{"compound": "tetragonal CrRh2", "space_group": "I4/mmm, tetragonal", "method": "DFT-PBEsol", "lowest q = 0 optical phonon frequency ν_opt (minus sign if imaginary) [cm^-1]": 135.0}
{"compound": "triclinic C8H6IN", "space_group": "P-1, triclinic", "method": "PET-OMAD-S+D3(BJ) (machine-learned potential)", "lowest q = 0 optical phonon frequency ν_opt (minus sign if imaginary) [cm^-1]": 26.53}
{"compound": "RhCo7", "space_group": "P-6m2", "method": "DFT-PBEsol", "lowest q = 0 optical phonon frequency ν_opt (minus sign if imaginary) [cm^-1]": 122.9}
{"compound": "LuNi4Cu3O12", "space_group": "Im-3", "method": "SevenNet-0 (machine-learned potential)", "lowest q = 0 optical phonon frequency ν_opt (minus sign if imaginary) [cm^-1]": 81.07}
{"compound": "triclinic Zn3STe2", "space_group": "P1, triclinic", "method": "PET-OMat-S (machine-learned potential)", "lowest q = 0 optical phonon frequency ν_opt (minus sign if imaginary) [cm^-1]": 45.66}
{"compound": "rhombohedral AsCl3", "space_group": "R-3, rhombohedral", "method": "r2SCAN+D3(BJ)", "lowest q = 0 optical phonon frequency ν_opt (minus sign if imaginary) [cm^-1]": 38.65}
{"compound": "cubic HfFe2", "space_group": "Fd-3m, cubic", "method": "PET-OMat-S (machine-learned potential)", "lowest q = 0 optical phonon frequency ν_opt (minus sign if imaginary) [cm^-1]": 133.6}
{"compound": "tetragonal Np", "space_group": "P4/nmm, tetragonal", "system": "+3.6% equibiaxial strain in (001)", "method": "SevenNet-l3i5 (machine-learned potential)", "lowest q = 0 optical phonon frequency ν_opt (minus sign if imaginary) [cm^-1]": 30.81}
{"compound": "tetragonal Zn3Hg2S4Se", "space_group": "I-4m2, tetragonal", "method": "PET-OMat-S (machine-learned potential)", "lowest q = 0 optical phonon frequency ν_opt (minus sign if imaginary) [cm^-1]": 12.47}
{"compound": "tetragonal Pb4GeSe2Te3", "space_group": "I4mm, tetragonal", "method": "PET-OMat-S (machine-learned potential)", "lowest q = 0 optical phonon frequency ν_opt (minus sign if imaginary) [cm^-1]": -99.99}
{"compound": "orthorhombic MnFe5CoNi", "space_group": "Immm, orthorhombic", "method": "MEAM (force field)", "lowest q = 0 optical phonon frequency ν_opt (minus sign if imaginary) [cm^-1]": 64.47}
{"compound": "orthorhombic Ag7Cu", "space_group": "Fmmm, orthorhombic", "method": "EAM (force field)", "lowest q = 0 optical phonon frequency ν_opt (minus sign if imaginary) [cm^-1]": 68.51}
{"compound": "cubic Zr4N", "space_group": "Pm-3m, cubic", "method": "PET-OMat-S (machine-learned potential)", "lowest q = 0 optical phonon frequency ν_opt (minus sign if imaginary) [cm^-1]": 152.3}
{"compound": "orthorhombic TiRh5", "space_group": "Cmmm, orthorhombic", "method": "MACE-MPA-0 (machine-learned potential)", "lowest q = 0 optical phonon frequency ν_opt (minus sign if imaginary) [cm^-1]": 128.8}
{"compound": "rhombohedral Ti5C3P2", "space_group": "R-3m, rhombohedral", "method": "PET-OMAD-S (machine-learned potential)", "lowest q = 0 optical phonon frequency ν_opt (minus sign if imaginary) [cm^-1]": 138.9}
{"compound": "monoclinic C8H4N2Se2", "space_group": "P21/c, monoclinic", "system": "P = 1.5 GPa", "method": "MACE-MPA-0+D3(BJ) (machine-learned potential)", "lowest q = 0 optical phonon frequency ν_opt (minus sign if imaginary) [cm^-1]": 25.47}